When gaseous NbO⁻ (triplet, anion of: niobium monoxide) is calculated with ωB97M-V//ωB97X-D3(BJ) (remark: the singlet is spin-contaminated, so the true gap is probably about twice this), the electronic energy of the singlet relative to the triplet is 0.37 eV. When the H-transfer step from adsorbed HCO to the Mo(111) surface, HCO* → CO* + H* is calculated with r2SCAN+rVV10//rev-vdW-DF2 (remark: the same calculation in rev-vdW-DF2 missed its lab check), the activation barrier from the adsorbed reactant is 0.10 eV.